OH-terminated α-cristobalite SiO$_{2}$(101) with 4.9 single Si-OH groups per nm², band of the rock of CH3 bonded to Si (mixed with the symmetric Si-C stretch of CH3 bonded to Si; Si-O stretch of O bonded to C and Si; the 2nd highest in wavenumber of 3 such; 2 modes per cell) at the reacting site after the step O-H* + SiMe3(OMe) → O-SiMe2(OMe)* + CH4, cell covering 1.6 square nanometres | r2SCAN+rVV10 (remark: the product may have lower forms) | weight of the assigned motion in the band: 47 %